r2SCAN+U run on Ni8Al2O11 (space group P-3m1), (0001) surface finished: surface energy = 0.09 J/m2
r2SCAN run on antiperovskite Ca3PbO (space group Pm-3m), (100) surface (remark: may be polar) finished: surface energy = 1.03 J/m2
r2SCAN run on (11-22) hexagonal V2Zr3Si3C surface (space group P63/mcm) finished: surface energy = 2.18 J/m2
r2SCAN+rVV10 run on (110) monoclinic CdCs4Sb4As10 surface (space group C2) (remark: may be polar) finished: surface energy = 0.17 J/m2